DFT results

1. wurtzite AlN [P63mc], Sc on Al's site next to interstitial N, charge +2, C1 but nearly Cs symmetry: RPBE at r²SCAN's lattice N–N bond length at the defect 1.204 angstrom
2. hexagonal boron nitride, beryllium-nitrogen pair (BeB–NB), at the measured lattice, charge +1, Cs symmetry: r²SCAN length of the defect's shortest N-N bond 1.296 angstrom, average distance between the defect Be atom and 2 neighboring N atoms 1.521 angstrom, total spin magnetic moment 0 μB
3. clean (10-10) surface of GaN, N atom (bonded to N and O) of intact adsorbed N2O, coverage 1.01 per nm²: r²SCAN+rVV10 interatomic distance between bonded N atoms 1.24 angstrom, bond distance R(N–O) 1.36 angstrom, height h above the top non-H atom of the adsorbate-free slab 2.2 angstrom
4. clean (001)-oriented monoclinic HfO2 surface, N atom (bonded to N, and to O and Hf of the surface) of intact adsorbed N2O, coverage 0.95 per nm²: r²SCAN+rVV10 (remark: the surface is metastable, as it has a lower form) interatomic distance between bonded N atoms 1.23 angstrom, interatomic distance of the N-O bond (adsorbate to substrate) 1.39 angstrom, interatomic distance of the N-Hf bond (adsorbate to substrate) 2.55 angstrom, height h above the top non-H atom of the adsorbate-free slab 0.8 angstrom
5. rhombohedral perovskite lanthanum aluminium oxide, nitrogen-nitrogen pair (NO–NO), charge +3, C1 symmetry: r²SCAN N–N bond length at the defect 1.183 angstrom, total spin magnetic moment 1 μB